Simulation summary

wurtzite cadmium selenide, substitutional Ta on the Cd site by HSE06 (remark: a further charge may be stable) → highest stable charge q 3 e, lower limit of the stable charge states 0.00 e
gas-phase DEA channel CF$_{3}$OCF=CF$_{2}$ + e⁻ → CF$_{3}$OCFCF⁻ + F, parent molecule: perfluoro(methyl vinyl ether) by PBE0-D3(BJ)//ωB97X-D3(BJ) (remark: not checked against measurements) → 0 K thermochemical limit for the reaction 2.95 eV
one potassium atom on an unsupported, defect-free monolayer of 1H-WS$_{2}$ by RPBE on r2SCAN+rVV10 geometries (remark: the same calculation in r2SCAN+rVV10 missed its lab check) → E$_{sheet}$ + E$_{free}$ atom − E$_{sheet}$+atom at the most stable site 0.75 eV, relative energy of the permeation transition state (reference: isolated atom) 11.20 eV
the reaction MoO2Cl2* + Si(CH3)3* → MoO2Cl* + SiCl(CH3)3* on Mo(110) by harmonic transition-state theory on RPBE//rev-vdW-DF2 → log10 k$_{fwd}$ (s⁻¹ per site, unit coverages) at 200 °C -5.0, log10 k$_{fwd}$ (s⁻¹ per site, unit coverages) at 300 °C -1.5, log10 k$_{fwd}$ (s⁻¹ per site, unit coverages) at 400 °C 0.9, log₁₀(k_−1/s⁻¹), reverse step, per site with θ = 1 for each reacting adsorbate, T = 300 °C 2.0
nickel disilicide (NiSi$_{2}$) (Fm$\bar{3}$m, cubic), random vacancies on the Ni sublattice, mean over directions with stationary atoms, defect-to-lattice-site ratio 12.1:100, or 36% of the nickel positions by PBEsol + Kubo-Greenwood (remark: not checked against measurements) → electrical resistivity in the T → 0 limit 71.3 μΩ·cm, concentration-normalised residual resistivity of the defects 5.9 μΩ cm per % of sites
isolated P⁰–V⁰ atom pair, lowest electronic state found, relative to the separated-atom limit by scalar-relativistic MP2 (remark: not checked against measurements) → E$_{int}$ at R = 0.45 Å 1000.2 eV, E$_{int}$ at R = 0.5 Å 746.6 eV, E$_{int}$ at R = 0.6 Å 445.3 eV, E$_{int}$ at R = 0.7 Å 283.4 eV, E$_{int}$ at R = 0.8 Å 176.2 eV, E$_{int}$ at R = 0.9 Å 107.0 eV
beta-silicon nitride, substitutional Os on the Si site, minimum-energy configuration at every charge state by DD-r2SCAN (remark: the supercell may bias an open shell's anisotropy; not checked against measurements) → minimum principal component of the elastic dipole tensor, charge state -1, Fermi level at the valence band maximum (positive for expansion) 1.8 eV, intermediate principal double-force moment of the defect (elastic dipole, positive = expansive), charge -1, Fermi level at the top of the valence band 14.4 eV, highest principal component of the elastic dipole tensor, P$_{max}$ (charge state -1, Fermi level at the valence band maximum, positive for expansion of the host) 23.5 eV
BHCl$_{2}$ on the (0001) surface of cobalt by rev-vdW-DF2 → shortest Cl-Co distance (adsorbate Cl, surface Co) 2.40 Å, shortest B-Co distance (adsorbate B, surface Co) 2.03 Å, shortest H-Co distance (adsorbate H, surface Co) 1.69 Å, intra-adsorbate Cl–B bond length 1.88 Å, intra-adsorbate B–H bond length 1.30 Å
H–I bond scission of HI* to H* + I* over the Ni/Si termination of NiSi(111) by rev-vdW-DF2 (remark: this method missed its lab check; the saddle is mainly another motion than the bond's breaking) → transition-state energy relative to the adsorbed reactant 0.06 eV, apparent activation barrier, referenced to the gas-phase reactant -0.34 eV
gas-phase dissociative ionization e⁻ + Sb(vinyl)Cl2 → Sb(vinyl)Cl⁺ + Cl + 2 e⁻ by ωB97M-V//ωB97X-D3(BJ) (remark: not checked against measurements) → 0 K thermochemical limit for the reaction 11.13 eV
the reaction AlH2F* → AlHF* + H* on Rh(111) by optB88-vdW//rev-vdW-DF2 (remark: the same calculation in rev-vdW-DF2 missed its lab check) → apparent activation barrier, referenced to the gas-phase reactant -3.39 eV
layer of Me-amd* on Ru(10$\bar{1}$5), 1.35 nm² cell, Me-amd: N,N'-dimethylacetamidinate by rev-vdW-DF2 → WF at 0.7 per nm² 4.03 eV, average Bader charge per adsorbate at a coverage of 0.7 nm⁻² -0.33 e, WF at 1.5 per nm² 3.51 eV, average Bader charge per adsorbate at a coverage of 1.5 nm⁻² -0.37 e, WF at 2.2 per nm² 2.76 eV, average Bader charge per adsorbate at a coverage of 2.2 nm⁻² -0.45 e